Simulation summary

Formula; Space group; Case; Theory; Result
potarite (HgPd); -; -; PBE; density of states within about 0.4 eV of the Fermi energy 0.312 states/eV per atom
NbAs₂; I4/mmm; (110) face, slab thickness = 4.8 Å; PBEsol; vacuum work function 4.58 eV
Hf2TiS6; C2/m; sheet, 1 layer; HSE06; computed direct gap E_g,dir 1.472 eV
Cd2ZnS2Se; Cm; -; LDA; "a 13.32 Å; cell length b 3.980 Å; unit-cell edge length c 5.700 Å; density ρ 5.256 g/cc; average nearest-neighbour interatomic distance 2.380 Å; interaxial angle β in the conventional cell 115.1 °"
NiPtGeSi; P4mm; (110) face, slab thickness = 9.5 Å; PBEsol; "average nearest-neighbour interatomic distance 2.349 Å; separation of the film's two opposite outermost atomic planes 7.359 Å; minimum interatomic distance 2.271 Å"
VTiO₄; I-4m2; (100) face, slab thickness = 5.7 Å; r²SCAN; highest spin magnetic moment among all atomic sites 0.792 μ_B
WMoTe₄; -; 2D sheet; PBEsol; EA 3.66 eV
YSc2Al2N5; R3m; -; PBEsol; "a 3.114 Å; unit-cell edge length c 38.05 Å"